Computed values

At the rev-vdW-DF2 level, SiBrN(CH₃)₂(ads) on Si-terminated TiSi₂(111), C54 phase shows a net Bader charge on the adsorbate of -0.41 e, a work function change on adsorption (one adsorbate per 1.36 nm²) of -0.56 eV and a highest harmonic wavenumber of the adsorbate of 3009 cm-1.

At the B3LYP-D4/C-PCM with 12 explicit outer waters level, [Pb(HO₂)(H₂O)₅]+ in aqueous media (pentagonal pyramidal, singlet, ligand bound by 1 O, protonated at O; ligand, in any protonation state: peroxide) shows a mean bond length from Pb to the ligand's O of 2.351 Å, a mean bond length from Pb to water of 2.710 Å, a number of hydrogen bonds donated to the outer waters of 10 and a number of hydrogen bonds accepted from the outer waters of 6.

According to r²SCAN, a Zr atom (bonded to 5 O at 1.90 to 2.10 Å; 3.5 Å into the orthorhombic Hf0.5Zr0.5O2 from the electrode's outer plane that the polarization points away from) in a stack of orthorhombic Hf₀.₅Zr₀.₅O₂ sandwiched between W(001) electrodes (remark: one small model of the interface) has a Bader charge of Zr (ground state) of 2.59 e and a gain of electrons on the atom with a core hole (in the bands within about 1 eV of the Fermi level) of 0.72.

According to r2SCAN+rVV10 on r2SCAN geometries, an interstitial ruthenium impurity in amorphous hydrogenated silicon-rich nitride (SiN:H, 13% H) (q = 0 e, averaged over the simulation cells) (remark: not checked against measurements; the glass is a bond-switching model) has a barrier to migrate 10 Å from its lowest site of 4.22 eV.

According to r²SCAN, an O atom (bonded to 1 In, 1 Ga and 2 Zn; to 1 In, 1 Ga and 1 Zn without the defect; 2.52 Å from the defect) at an O vacancy holding one H (charge -1; as H on metal; the missing O was bonded to 1 In, 1 Ga and 1 Zn; nearest metals Zn at 1.6 Å, In at 2.0 Å, Ga at 2.5 Å, Zn at 3.1 Å and Zn at 3.5 Å) in amorphous InGaZnO4 (cooled at 270 K/ps) (remark: not checked against measurements; a learned potential made the glass; it may ionize in a larger cell; metals trap two of the electrons, and in HSE06 such forms are almost never as stable as charge +1; includes a lasting rearrangement of the glass; without the cell's charged background, about 0.2 eV higher per unit of positive charge; with the core hole its sign may differ) has an initial-state O 1s binding-energy shift (relative to its element's mean in the defect-free film) of -0.22 eV and an initial-state O 1s binding-energy shift (relative to the same atom without the defect) of 0.32 eV.

According to PBE0-D3(BJ), gaseous AgCl(PMe3) has a Ag-Cl distance (centre to ligand) of 2.289 Å, a Ag-P distance (centre to ligand) of 2.322 Å, an intrinsic atomic orbital charge on the central Ag of 0.44 e and a Bader charge on the central Ag of 0.31 e.

According to RPBE, O diffusion along the Σ13 (510)[001] symmetric tilt grain boundary in bcc Mo (remark: the same calculation in r2SCAN missed its lab check) has an energy of the substitutional O above the most stable state of O there of 0.98 eV and an energy of the interstitial O above the most stable state of O there of 0.00 eV.

At the r2SCAN+rVV10 level, a Ru atom (in C14H17Ru; bonded to 8 C, and to 2 Al and Ru of the surface) of reacted Ru(EtCp)2 (split into C14H17Ru (on Al and Ru) and H (on Ru)) on clean RuAl(110) surface (at a coverage of 1.00/nm²) (remark: other products may be lower) shows a shortest bond length Ru-C of 2.11 Å, a longest bond length Ru-C of 2.36 Å, a shortest bond length Ru-Al (to the surface) of 2.64 Å, a longest bond length Ru-Al (to the surface) of 2.90 Å, a bond length Ru-Ru (to the surface) of 3.05 Å and a height above the adsorbate-free surface's top heavy atom of 2.3 Å.

At the B3LYP-D4/C-PCM level, the third intermediate in the aqueous cleavage of the Ge-O bond of Ge(OH)2F-OSiH3 (a cluster model of SiGe's oxide) by HF with H3O⁺ (3 further explicit waters, etchant at 1 mol/L, its parts already together, associative path; at this point: adduct) shows a Ge-O distance (bond to the leaving group) of 1.798 Å.

At the PBEsol level, polar orthorhombic (Pca21) ZrO2 with Mn on 6.25% of the cation sites and compensating vacancies on 3.12% of the O sites (stress-free, one quasi-random Zr30Mn2O62 cell, uniform polarization reversal with oxygen crossing the cation planes, through Pbcm) (remark: the same calculation in r2SCAN+rVV10 missed its lab check; real films switch at far lower fields) shows an intrinsic coercive field from the path's steepest slope (forward) of 14.1 MV/cm and an intrinsic coercive field from the path's steepest slope (backward) of 14.1 MV/cm.

At the PBE0-D3(BJ)//ωB97X-D3(BJ) level, the gas-phase dissociative electron attachment e⁻ + Bi(vinyl) → Bi + C2H3⁻ (remark: not checked against measurements) shows a thermochemical threshold energy at 0 K of 1.65 eV.

At the r²SCAN level, a H interstitial adjacent to a Sn-for-Ga substitution in wurtzite GaN (P6₃mc) (charge 0, Cs symmetry, local vibrational mode: the highest of 3, mainly a stretch of Sn-H) shows a harmonic wavenumber of 1717 cm-1, a harmonic wavenumber (72-site cell, one k-point) of 1713 cm-1 and a harmonic wavenumber (D in place of the defect's H) of 1227 cm-1.

At the ωB97M-V//ωB97X-D3(BJ) level, dissociative electron ionisation of an isolated MgO molecule into Mg⁺, neutral O and 2 outgoing electrons (remark: not checked against measurements; spin-contaminated) shows a thermochemical threshold energy at 0 K of 9.79 eV.

According to harmonic transition-state theory on r2SCAN+rVV10//rev-vdW-DF2, H loss from adsorbed N₂H₄ to give NH₂NH* and H* on β-Mo₂N(001) with Mo/N termination (remark: the same calculation in rev-vdW-DF2 missed its lab check on barriers) has a log10 of the forward rate constant in s⁻¹ (200 °C) of 8.6, a log10 of the forward rate constant in s⁻¹ (300 °C) of 9.4, a log10 of the forward rate constant in s⁻¹ (400 °C) of 10.0, a log10 of the backward rate constant in s⁻¹ (300 °C, per site at unit coverages) of 2.1 and a log10 of the reaction probability per collision from the gas (300 °C) of 0.0.

At the r2SCAN+rVV10 level, the dimer-reconstructed Si(100)-(2×1) surface, each dimer atom capped by one H, after uptake of 0.8 HF nm⁻² (1.18 nm² supercell) (remark: a rebuilt layer, which a real surface needn't reach; from a provisional projection) shows a mean ICOHP of the intact back bonds to Si before the modification (surface Si bonded to 1 F of the added atoms) of -5.49 eV and a mean ICOHP of the intact back bonds to Si after the modification (surface Si bonded to 1 F of the added atoms) of -5.69 eV.

At the scalar-relativistic r2SCAN level, a free pair of neutral tin and tungsten atoms (pair potential normalized to the Coulomb repulsion of the bare nuclei, lowest electronic state obtained) (remark: not checked against measurements; lacks spin-orbit coupling, which matters here) shows a screening function (1.8 Å apart) of 0.000273, a screening function (2 Å apart) of 7e-05, a screening function (2.2 Å apart) of -2.78e-05 and a screening function (2.4 Å apart) of -8.46e-05.

At the HSE06 level, a nitrogen–aluminum divacancy in 2H-AlN (most stable configuration of each charge state) (remark: not checked against measurements) shows a lowest principal value of the elastic dipole (positive if it expands the crystal) (charge -2, Fermi level at the valence band top) of -12.4 eV, a middle principal value of the elastic dipole (positive if it expands the crystal) (charge -2, Fermi level at the valence band top) of 9.6 eV and a highest principal value of the elastic dipole (positive if it expands the crystal) (charge -2, Fermi level at the valence band top) of 12.7 eV.

At the ωB97M-V//ωB97X-D3(BJ) level, the gas-phase dissociation GaMe(iBu)⁺ → GaMe⁺ + iBu (remark: not checked against measurements) shows a dissociation energy at 0 K of 3.43 eV.

According to RPBE//r2SCAN+rVV10, the removal of one surface atom as SiF4(g) on rearranged configuration of F-bearing a-SiO₂ after HF adsorption at 4.1 molecules/nm² (1.45 nm² supercell) (remark: not checked against measurements; a rebuilt layer, which a real surface needn't reach; an upper bound; one patch of a glass that a learned potential made) has a removal energy (at the easiest site found, with any ligands taken from the surface) of 0.28 eV.

In the lab, WSi2 (I4/mmm) shows a work function of 4.7 eV (approximate mid-value of reported values). According to RPBE//rev-vdW-DF2, the (112) face of WSi₂ (I4/mmm) (outer planes as cut: Si/Si/W/Si at depths of 0.0/0.7/1.3/2.0 Å, axes: 3.2 × 3.2 × 7.9 Å) (remark: not checked against measurements) has a work function of 4.46 eV.

At the PBEsol + Landauer transport level, the Σ11(113)[11̄0] symmetric tilt GB in fcc Cu (remark: the same calculation in r2SCAN missed its lab check) shows a specific resistance of 0.0650 fΩ m², a mean electron reflection probability of 6.88 % and a Landauer conductance per area of 1.058 ×10¹⁵ S/m².

At the r2SCAN+rVV10//rev-vdW-DF2 level, the reaction Ru(CH2CHCHCH2)(PhEt)(g) + 4 CH3OH(g) → Ru(s) + 3 CH3CH2CHCH2(g) + 4 HCHO(g) (PhEt: ethylbenzene) (remark: this method missed its lab check, putting depositions too far uphill) shows an electronic reaction energy of 2.39 eV, a reaction free energy with each gas at 1 bar (200 °C) of 0.20 eV, a reaction free energy with each gas at 1 bar (300 °C) of -0.17 eV and a reaction free energy with each gas at 1 bar (400 °C) of -0.55 eV.

At the HISS level, a vacant O site near the interface of (001)-oriented monoclinic ZrO₂ on amorphous SiO₂ (distance to interface 1 = 4.9 Å, in a-SiO₂, Si coordination number 2) (remark: one site in one model; shallow levels aren't counted) shows a stable charge with the Fermi level at the VBM of monoclinic ZrO2 of 2 e and a stable charge with the Fermi level at the CBM of monoclinic ZrO2 of 0.00 e.

At the HSE06 level, an O interstitial adjacent to an Al-for-Si substitution in 4H-SiC (P6₃mc) (4H polytype, charge 0, spin 1/2, on the quasi-cubic site of Si, about Cs symmetry, nucleus: O with 1 C at 1.37 Å, 1 Si at 1.67 Å and 1 Al at 1.86 Å, part of the defect, 1.37 Å from the atom with the most spin) shows a net p spin on the atom (in its PAW sphere) of 0.054 electrons.

According to harmonic transition-state theory on r2SCAN+rVV10//rev-vdW-DF2, Ti(CH₃)(ads) + H(ads) → Ti(ads) + CH₄(ads) on Al-terminated Al₃Ti(110) (remark: the same calculation in rev-vdW-DF2 missed its lab check on barriers; the saddle is only one stage's, and another may be higher; DFT didn't follow the whole path) has a log10 of the forward rate constant in s⁻¹ (200 °C, per site at unit coverages) of 7.1, a log10 of the forward rate constant in s⁻¹ (300 °C, per site at unit coverages) of 8.3, a log10 of the forward rate constant in s⁻¹ (400 °C, per site at unit coverages) of 9.1 and a log10 of the backward rate constant in s⁻¹ (300 °C, per site at unit coverages) of 7.8.

According to ωB97M-V/SMD//B3LYP-D4, aqueous SiF2-Si on an edge of a ten-atom cage cut from silicon and capped with H, as on a (100) face (before any attack on the bond shown by the dash) has a Si-Si Wiberg bond order (bond to the leaving group) of 0.93, an intrinsic atomic orbital charge on the central Si of 1.21 e, an intrinsic atomic orbital charge on the leaving Si of -0.04 e, a HOMO energy of -9.272 eV and a LUMO energy (may be a diffuse state) of 0.209 eV.

According to a collision-limit estimate on r2SCAN-D4//PBE0-D3(BJ) with Lindemann falloff, the gas-phase reaction SiO → O + Si (remark: not checked against measurements) has a log10 of an upper bound on the rate constant in s⁻¹ (300 °C, in 100 Pa of N2) of -63.7.

At the HSE06 on r2SCAN geometries level, an O atom (bonded to 3 Ga; 3.75 Å from the defect) at an O vacancy (charge +2; the missing O was bonded to 2 Ga; nearest metals Ga at 2.4 Å, Ga at 2.7 Å, Ga at 3.0 Å, Ga at 3.3 Å and Ga at 3.5 Å) in Ga₂O₃ in the amorphous state (remark: such values missed their lab check; a learned potential made the glass) shows a quadrupole coupling C_Q of ¹⁷O of 5.05 MHz.

At the PBEsol on r2SCAN geometries level, Au on Mo's site in MoSi2 (I4/mmm) (remark: not checked against measurements; may not be converged with the cell's size) shows a solution energy (against bulk Au and bulk Mo) of 3.82 eV.

At the rev-vdW-DF2//r2SCAN+rVV10 level, the reaction S(surface) + 1/2 O2(g) → O(surface) + 1/2 S2(g) on ML-MoS₂ with a substitutional O density of 8.6 nm⁻² on S sites (1.40 nm² supercell) (remark: not checked against measurements) shows a mean reaction energy (from zero up to this coverage) of -0.36 eV.

According to r²SCAN, a Ga atom (bonded to 5 O; 3.54 Å from the defect) at interstitial H (charge -1; as H on metal; nearest metals Zn at 1.6 Å, Ga at 1.8 Å, Zn at 2.8 Å, Zn at 2.9 Å and Ga at 2.9 Å) in amorphous In-Ga-Zn oxide (In:Ga:Zn = 1:3:2) (remark: such values missed their lab check; a learned potential made the glass; usually not the lowest form at this charge; the sign means little, as η is near 1) has a quadrupole coupling C_Q of ⁷¹Ga of 20.5 MHz and a field-gradient asymmetry η of 0.99.

According to harmonic transition-state theory on r2SCAN+rVV10//rev-vdW-DF2, CH₃C(CH₂)N(a) → CH₃C(CH)N(a) + H(a) on NiAl(110)-Al/Ni (remark: the same calculation in rev-vdW-DF2 missed its lab check on barriers) has a log10 of the forward rate constant in s⁻¹ (200 °C) of 8.2, a log10 of the forward rate constant in s⁻¹ (300 °C) of 9.0, a log10 of the forward rate constant in s⁻¹ (400 °C) of 9.7 and a log10 of the backward rate constant in s⁻¹ (300 °C, per site at unit coverages) of 7.8.